Crystal	Case	Functional	Remark	¹¹⁵In nuclear quadrupole coupling constant (C_Q) [MHz]	Quadrupolar asymmetry parameter ηQ
a-InGaZnO4 (cooling rate 270 K/ps)	In atom (bonded to 4 O; to 5 O without the defect; 2.53 Å from the defect) at an O vacancy (charge +2; the missing O was bonded to 2 In and 2 Zn; nearest metals Zn at 1.6 Å, Zn at 1.9 Å, In at 2.5 Å, In at 2.6 Å and Ga at 3.0 Å)	r²SCAN	such values missed their lab check, which had only other elements; a learned potential made the glass; includes a lasting rearrangement of the glass	236	0.89